Computed values

Be₂MgAs₂ (space group P-3m1, No. 164), gap: G0W0, wavelength: 365, pitch: 164, height: 292; Meep, on r2SCAN with the gap of G0W0@r2SCAN; zone efficiency of a planar lens at 365 nm 78.1 %